MACE-MPA-0 (machine-learned potential) run on trigonal Sn5Ge7 [P3, no. 143], arsenic-for-germanium substitution (next to 1 Ge and 3 Sn), 1 in 21 finished: energy of substitution = -0.13 eV
DFT-PBEsol run on Ba2Mg4AgAuSi2 [Amm2] finished: formation enthalpy = -0.40 eV atom⁻¹
mBEEF run on Y2CuGa [Fm-3m], (110) surface, 9.9 Å film (remark: doubtful: it includes the strain energy of another functional's geometry) finished: E_surf = 1.09 J/m^2
DFT (r2SCAN) run on rhombohedral Ca2Rh3As [R-3m, no. 166], neutral calcium vacancy, 24-atom cell, from the pure elements finished: ΔE_f = 2.23 eV
DFT (r2SCAN) run on tetragonal In8Sn [I4/mmm, no. 139], (110) facet, 13.6 Å film finished: E_surf = 0.38 J/m^2
DFT (LDA) run on beta-InSe [P6_3/mmc, no. 194], neutral indium vacancy, 32-atom cell (remark: doubtful) finished: net μ_spin per cell = 0.469 μB, largest single-site spin moment (m_max) = 0.048 μB
hybrid DFT (HSE06) run on tetragonal Ba3CrO5 [I4/mcm, no. 140] finished: calculated largest energy gap near the Fermi level = 2.882 eV, calculated gap between the highest occupied and lowest unoccupied levels = 2.882 eV, largest single-site spin moment (m_max) = 1.622 μB
DFT (r2SCAN) run on tetragonal Ir5CoAl4 [P4/mmm, no. 123] finished: average volume per atom = 13.3 Å³/atom
DFT (LDA) run on Fe2Pt, thin film exposing the (001) face, about 11 Å thick, with Cu for the outermost Fe finished: workfunction = 5.07 eV
DFT (LDA) run on trigonal Sr6Pt2Pd [P-31m, no. 162], (10-10) facet, 12.7 Å film (remark: doubtful: it includes the strain energy of another functional's geometry) finished: E_surf = 0.86 J/m^2
HISS run on orthorhombic CaAg2GeF8 [Cmmm, no. 65] finished: calculated lowest direct band-gap energy E_dir = 4.801 eV
AM05 run on triclinic Zr3Ge [P1, no. 1], neutral zirconium vacancy (4-fold site), 32-atom cell, Zr-rich (remark: doubtful: it includes the strain energy of another functional's geometry) finished: ΔE_f = 3.34 eV